[DFT-LDA] ordered Ga0.25Al0.75As0.25Sb0.75 in R3m, rhombohedral, (11-20) surface, 4.3 Å film (remark: doubtful: it includes the strain energy of another functional's geometry): γ_surf = 0.61 J m-2